Calculations on Ti₇N (#148) with r2SCAN meta-GGA yield an E_form of -0.46 eV per atom. Calculations on PbF₄ (#139) with optB86b-vdW yield an E_form of -1.90 eV per atom. When PbF4 (I4/mmm) is measured, the formation enthalpy is -225.1 kcal/mol, or -1.952 eV/atom (single crystal, 298 K).